Simulation summary

With r2SCAN, we obtain for FePt3 [No. 166] (using the MoPt3 cell parameters) a bulk modulus of 191 GPa.
With r2SCAN, we obtain for RbKP6 [No. 97] a calculated band gap of 1.53 eV.